(010) ordered Mg0.5Hg0.5Sb2 surface in F222 by r2SCAN+rVV10 -> specific surface energy 0.47 J/m2
Ag3Hg2In in P2/c by PBEsol -> ρ 12.28 g cm⁻³, ΔE vs. competing phases 30 meV atom⁻¹, density of states at the Fermi energy 0.28 per eV per atom